Compound; Space group; System; Theory; Remark; Result
clean diamond C(100)(2×1), symmetric-dimer reconstruction; -; "surface C atom (bonded to 3 C, and to C of the adsorbate; 0.1 Å above the adsorbate-free surface's top heavy atom; one of 2 alike) beside reacted acetylacetone (enol) (split into C5H7O2 (on C) and H (on C)), 0.99 nm⁻² coverage"; r2SCAN ΔSCF on r2SCAN+rVV10 geometries; other products may be lower; "C 1s binding energy (referenced to the vacuum level of the adsorbate-free surface, calibrated to one measured line) 290.54 eV; EB(C 1s) − EB(substrate C 1s) -0.41 eV; C 1s XPS shift due to initial-state effects, measured from the substrate's own peak -0.49 eV; final-state contribution to the C 1s core-level shift relative to the substrate peak 0.08 eV"
Cr_1 on Pd(111); -; -; r2SCAN+rVV10; "this method missed its lab check on barriers; the slab's magnetism may be an artefact"; adatom migration barrier for hopping in the most favorable direction 0.080 eV
Zn2SnO4 (P4122) with 3.12% of the O sites occupied by H (1.5×10²¹ cm⁻³); -; periodic array of neutral dopants, site beside 3 Zn and 1 Sn, at the undoped r2SCAN lattice, a competing form, moved to the site beside 2 Zn and 2 Sn, site symmetry 1; DFT-r2SCAN; not checked against measurements; "energy difference from the preferred form (site symmetry 1) 0.39 eV; average H nearest-neighbor distance 2.241 Å; shortest H nearest-neighbor distance 1.876 Å; longest bond distance from H to its first coordination shell 2.581 Å; distance of H from the ideal lattice position 0.30 Å"
one boron atom introduced into the amorphous Ti37Al27C36 structure; -; in one cell, at the highest saddle of the easiest endless path, with nearby atoms Al 2.06, Al 2.10, Ti 2.20, Al 2.31 Å away, without zero-point energy; RPBE on rescaled r2SCAN geometries; "not checked against measurements; a most stable site has a host atom moved to another place, and a lower one may have been missed; for H in metallic glasses such barriers are mostly above the measured ones; a learned potential made the glass"; activation energy for diffusion Qd 2.32 eV
GaN; -; Ca_Ga, charge +1, spin 1, about Cs symmetry, nucleus: Ga with 4 N at 1.94 to 1.95 Å, 4.68 Å from the atom with the most spin, mean of 2 alike; DFT-HSE06; the isotropic part lacks core polarization; "principal value of A(⁶⁹Ga) closest to zero -2.75 MHz; intermediate-magnitude principal value of the ⁶⁹Ga hyperfine tensor -7.41 MHz; ⁶⁹Ga principal hyperfine coupling constant (largest in magnitude) -7.55 MHz"
Si–Si cleavage step in silicon wet etching by aqueous HF with H3O⁺ (cluster model SiH2(OH)-SiH3); -; associative mechanism, 3 additional explicit waters, preformed etchant complex at 1 mol/L; DLPNO-CCSD(T)/CBS//B3LYP-D4 plus ωB97M-V/SMD solvation; this method missed its lab check; "G(reactant complex) − G(separated reactants) at 25 °C 27.2 kJ/mol; ΔG‡(TS1) relative to separated reactants (Si–F formation + 3 H transfers, 25 °C) 56.0 kJ/mol; Gibbs energy of the addition intermediate at 25 °C measured from the isolated reactants 13.7 kJ/mol; free energy of the second transition state (Si–Si bond breaking, 3 hydrogen transfers) with respect to the isolated reactants at 25 °C 115.2 kJ/mol; G(product complex) − G(separated reactants) at 25 °C -107.0 kJ/mol"
a-Si3N4 with F and NH (rearranged) plus 6.9 adsorbed HF per nm²; -; removal of one surface atom as SiF4(g), 1.16 nm² supercell; RPBE//r2SCAN+rVV10; "not checked against measurements; a rebuilt layer, which a real surface needn't reach; an upper bound; one patch of a glass that a learned potential made"; removal energy at the easiest site found, with any ligands taken from the surface 2.62 eV
α-quartz O2Si; P3221, trigonal; C_O–K_i complex, most stable geometry for each charge state; DD-r2SCAN; "the supercell may bias an open shell's anisotropy; depends on the cell's size; not checked against measurements"; "dE_f/dε_∥ ((001) biaxial strain, tension positive, charge state +1, EF = E_VBM) -192 meV/%; strain sensitivity of the defect formation energy under [100] uniaxial tensile stress, signed minimum over orientations (q = +1, Fermi level at VBM) -125 meV/%; formation energy change per unit tensile strain under [100] uniaxial stress, highest value over orientations, q = +1, EF at the valence band maximum -57 meV/%"
adsorbate-free monoclinic HfO2(-111); -; "band of the symmetric Hf-F stretch of F bonded to two Hf (mixed with the Hf-F stretch of F bonded to Hf and Mo; one mode per cell) at the reacting site after the step MoF6 → MoF5* + F*, 1.3 nm² surface cell"; DFT-PBEsol; "not checked against measurements; other bonds also changed, which the equation doesn't show; the product may have lower forms; less sure, as it couples to atoms that were held; rough, from few k-points"; IR band intensity per simulation cell (sum over both field directions parallel to the surface) 110 km/mol
amorphous InGaZnO_x (In/Ga/Zn molar ratio 3/2/1); -; "O atom (bonded to 1 In and 2 Ga; 3.20 Å from the defect) at an O vacancy (charge +2; the missing O was bonded to 1 In and 2 Ga; nearest metals In at 1.9 Å, Ga at 2.2 Å, Ga at 2.7 Å, Ga at 3.4 Å and Ga at 3.5 Å)"; DFT-r2SCAN; "such values missed their lab check; a learned potential made the glass; includes a lasting rearrangement of the glass"; "¹⁷O C_Q 5.16 MHz; asymmetry ηQ of the quadrupole coupling tensor 0.61"
interfacial Zn in the Ir(111)/Ta-TaN(0001) coincidence interface (Ta-terminated TaN, WC structure type); -; solute at the most compressed of the Ir sites, 1.02 nm² of interface per solute, matching 16:13 surface unit cells, rotated 13.9°, TaN at 2.7% and 2.7% strain; DFT-r2SCAN; "not checked against measurements; an idealized interface, with no sites tried inside the TaN"; segregation energy relative to a substitutional site in bulk Ir (negative = favorable segregation) -0.14 eV
previously adsorbate-free (110) face of rutile-structure GeO2 in which 2 chlorine atoms take the place of each of 5.6 oxygen atoms per nm²; -; removal of one surface atom as GeCl4(g), 1.07 nm² supercell; HSE06//r2SCAN+rVV10; "not checked against measurements; a rebuilt layer, which a real surface needn't reach; an upper bound; sensitive to the slab's thickness"; removal energy at the easiest site found, with any ligands taken from the surface 0.14 eV
the reactant complex of the gas-phase protolysis RhCl3 + CH3C(O)OH → Rh(CH3C(O)O)Cl2 + HCl; -; singlet; ωB97X-D3(BJ); -; Hirshfeld group charge Q of the atoms originating from the first reactant -0.15 e
pristine MgO(100); -; ordered monolayer of the alcohol C12H26O (R-OH → RO* + H*, R = dodecyl, H* on a surface anion), 4.55 molecules/nm², 2 per cell; rev-vdW-DF2; protons moved, so the layer isn't quite the equation's product; "number of gauche defects in the chains 0 per cell; mean number of surface anchoring bonds 1 per molecule; average O–Mg bond length (molecule–surface) 2.08 Å"
rock salt ZnO with Se on 2.08% of the anion sites; -; stress-free, Zn48O47Se cell; r2SCAN+rVV10; this method missed its lab check; total energy difference with respect to the wurtzite phase 184.5 meV per formula unit
decomposition of MoO2Cl2* to MoOCl2* + O* over silicon-terminated Mo3Si(110) with preadsorbed iodine (5.9 atoms/nm²); -; supercell area of 1.35 nm²; r2SCAN+rVV10//rev-vdW-DF2; "the same calculation in rev-vdW-DF2 missed its lab check on clean surfaces' barriers; the barrier may be far too high, as the path may not begin at the reactant's lowest pose; the saddle has no imaginary mode on a rigid slab; the layer rearranges into a higher form than its reference, and a lower one may exist"; "ETS − EIS, with the adsorbed reactant as initial state 0.57 eV; transition-state energy relative to the gas-phase reactant -0.22 eV"
the aqueous cleavage of the Si-Cl bond of SiCl2(OH)-Cl by water (helped by HF); -; 3 further explicit waters, etchant at 1 mol/L, associative path; DLPNO-CCSD(T)/CBS//B3LYP-D4 plus ωB97M-V/SMD solvation; this method missed its lab check; G(reactant complex) − G(separated reactants) at 25 °C 20.8 kJ/mol
OZn; -; Na_Zn–S_O complex, charge +3, C1 but nearly Cs symmetry, local vibrational mode: the highest of 6 found about its light atoms; DFT-r2SCAN; further local modes may be missing; "fractional contribution to the mode's kinetic energy from the larger contributor of 2 oxygen atoms 1.63 Å from the defect's sulfur 0.38; fraction of the mode's kinetic energy localized on the defect's S atom 0.31; fractional contribution to the mode's kinetic energy from the smaller contributor of 2 oxygen atoms 1.63 Å from the defect's sulfur 0.30; angle between the c axis and the displacement of the defect S atom 87 degrees"
the reaction SiBr2Cl* → SiBr2* + Cl* on Si-terminated HfSi(210) (axes b < c < a); -; -; harmonic transition-state theory on optB88-vdW//rev-vdW-DF2; the same calculation in rev-vdW-DF2 missed its lab check on barriers; "log₁₀ of the forward rate constant kf (s⁻¹) at 200 °C 11.1; log₁₀ of the forward rate constant kf (s⁻¹) at 300 °C 11.3; log₁₀ of the forward rate constant kf (s⁻¹) at 400 °C 11.5; log10(k_rev/s⁻¹) at 300 °C, per site at unit coverages 7.4"
O diffusion along the fcc Ir Σ3[1-10](111) STGB; -; -; DFT-PBEsol; the same calculation in r2SCAN missed its lab check; "Q along [1-10] (formation + migration) 2.60 eV; Q along [11-2] (formation + migration) 2.60 eV; activation energy in the easiest direction minus the bulk value -0.05 eV; Qgb,min − Q_bulk + E_seg -0.21 eV"
SiH2I2* dissociation to SiHI2* + H* on the Ru/Si termination of CsCl-type RuSi(110), Si-precovered at 14.4 nm⁻²; -; supercell area of 0.97 nm²; harmonic transition-state theory on rev-vdW-DF2; "this method missed its lab check on clean surfaces' barriers; the surface itself rearranges"; "log₁₀ of the forward rate constant kf (s⁻¹) at 200 °C 7.7; log₁₀ of the forward rate constant kf (s⁻¹) at 300 °C 8.5; log₁₀ of the forward rate constant kf (s⁻¹) at 400 °C 9.1; log10(k_rev/s⁻¹) at 300 °C, per site at unit coverages 3.6; log10 of the reactive sticking probability at 300 °C -3.8"
gaseous InBr; -; name: indium monobromide; binary-encounter-Bethe (BEB) theory on G0W0 levels//ωB97X-D3(BJ); not checked against measurements; E(σ_max) for electron-impact ionization 60 eV
adsorbate-free Pt (111) facet; -; "F atom (bonded to Pt of the surface; one of 2 alike) of reacted NF3 (split into FN (on Pt) and 2 × F (on Pt)), 0.94 nm⁻² coverage"; PBEsol ΔSCF on r2SCAN+rVV10 geometries; "not checked against measurements; other products may be lower"; ΔBE(F 1s) vs. F bonded to N in NF3(g) (adsorbate-free surface work function Φ added) -7.42 eV
rutile O2Ti; -; Mo_Ti, charge 0, spin 1, about C2h symmetry, nucleus: O with 2 Ti at 1.96 to 2.00 Å and 1 Mo at 1.97 Å, 1.97 Å from the atom with the most spin, mean of 2 alike; r2SCAN on HSE06 geometries; in a test radical the isotropic part was over 25% off the all-electron value; "isotropic part of the ¹⁷O hyperfine tensor 0.35 MHz; anisotropic ¹⁷O hyperfine coupling constant b (A∥ = a + 2b) -3.30 MHz"
Mo; Im-3m, cubic; K_Mo; RPBE on r2SCAN geometries; not checked against measurements; dissolution energy of K, referenced to bulk K 6.57 eV
diamond cubic Si; Fd-3m; Au on Si's site next to interstitial O, net spin 1 μB at charge 0 and 0 μB at charge -1; DFT-r2SCAN; such values missed their lab check; "free-to-bound emission linewidth at 0 K (electron capture in charge state 0) 0.10 eV; FWHM at 0 K of the luminescence from hole capture by a centre of charge -1 0.10 eV"
freestanding anatase (I41/amd) TiO2 (101) slab with 6 cation layers; -; p(2×1), clean surfaces, 1 La on Ti sites plus 1 H interstitial per 39 Å², dopants in the top cation layer; r2SCAN+rVV10; not checked against measurements; "solution energy (taking up hexagonal La2O3 and H2O and giving off rutile TiO2) -0.128 eV per La; change in vacuum-level offset upon doping (face nearer the dopants minus far face) -2.28 eV"
AlAs; -; zinc hopping between interstitial positions, path: the lowest for long-range travel, charge +2; DFT-r2SCAN; not checked against measurements; "lowest principal component of the activation elastic dipole tensor, transition state minus the orientation average of the ground state (positive if the crystal expands) -0.8 eV; middle eigenvalue of ΔP = P_saddle − ⟨P_ground state⟩, with ⟨ ⟩ the average over orientations (positive for lattice expansion) 0.4 eV; maximum eigenvalue of the elastic dipole difference P_saddle − ⟨Pgs⟩, with ⟨ ⟩ the average over orientations (positive = expansive) 0.4 eV"
2-atom Au nanocluster on W(110) with O occupying threefold hollows in a (2×1) superstructure at 50% of a monolayer; -; putative global minimum, unreacted with the surface; r2SCAN+rVV10; this method missed its lab check; "energy gain per atom on clustering of isolated adatoms (positive if clustering is favorable) 0.08 eV; energy to remove one atom from the cluster as an isolated adatom 0.16 eV; formation energy per atom with respect to bulk metal 0.25 eV; average binding energy per atom of the supported cluster, free-atom reference (positive = bound) 3.57 eV"
bare α-Al2O3(0001); -; etch step PF3(g) → F (on 1 Al) + PF2 (on 1 Al and 1 O), with the surface's Al-O parted (PF3 breaking its P-F bond), 1.37 nm² cell; HSE06-D3(BJ)//r2SCAN+rVV10; not checked against measurements; "reactant adsorption energy (negative if bound) -0.78 eV; reaction energy from separated reactants to product -1.91 eV"
the reaction WOF3* → WOF2* + F* on Si-terminated tetragonal WSi2(112) precovered with 12.9 O per nm²; -; 1.24 nm² cell; harmonic transition-state theory on r2SCAN+rVV10//rev-vdW-DF2; "the same calculation in rev-vdW-DF2 missed its lab check on clean surfaces' barriers; the surface itself rearranges; the layer rearranges into a higher form than its reference, and a lower one may exist; may include a further rebuilding of the surface; may be too fast, as any rise to the separated fragments isn't counted; a reactant or product has no intact minimum; further bonds break past the saddle"; "log₁₀ of the forward rate constant kf (s⁻¹) at 200 °C 12.4; log₁₀ of the forward rate constant kf (s⁻¹) at 300 °C 12.4; log₁₀ of the forward rate constant kf (s⁻¹) at 400 °C 12.5"
wurtzite AlN; P63mc; Mn on Al's site, charge +1, spin 3/2, about Cs symmetry, nucleus: Al with 4 N at 1.87 to 1.94 Å, 3.13 Å from the atom with the most spin; DFT-HSE06; -; "²⁷Al nuclear quadrupole coupling constant (NQCC) 4.90 MHz; asymmetry of the EFG tensor 0.56; Voronoi spin population of the atom 0.006 electrons; integrated s spin density inside the atomic PAW sphere 0.002 electrons; site-projected net spin of p character (PAW sphere) 0.003 electrons"